First-principles data

- diamond-cubic Ge [Fd-3m], Cu on Ge's site, at the measured lattice, charge 0, spin 1/2, about Cs symmetry, nucleus: Ge with 4 Ge at 2.45 to 2.47 Å, 6.12 Å from the atom with the most spin, mean of 4 alike: HSE06 (remark: probably depends on the cell's size; sensitive to the k-mesh; the isotropic part lacks core polarization) isotropic ⁷³Ge hyperfine coupling a -2.58 MHz, axial ⁷³Ge hyperfine coupling b (A∥ = a + 2b) -1.19 MHz
- rutile germanium oxide [P4₂/mnm], substitutional Ag impurity at the Ge site, charge -1, spin 1, about D2h symmetry, nucleus: Ge with 6 O at 1.82 to 1.93 Å, 2.91 Å from the atom with the most spin, mean of 2 alike: PBEsol on HSE06 geometries (remark: the isotropic part lacks core polarization) isotropic ⁷³Ge hyperfine coupling a 4.21 MHz, axial ⁷³Ge hyperfine coupling b (A∥ = a + 2b) -0.13 MHz